rev-vdW-DF2 predicts that the CoSi(100) slab with one Rh atom substituted at the Co site 0.9 Å below its Co/Si-terminated surface has a h_Rh above the clean-surface top atomic plane of -0.77 Å, an off-center displacement of Rh of 0.10 Å, a minimum Rh–Si interatomic distance of 2.40 Å, a minimum Rh–Co interatomic distance of 2.72 Å, a Bader charge of the rhodium atom of -0.95 e and a maximum relaxation distance of any host atom of 0.12 Å.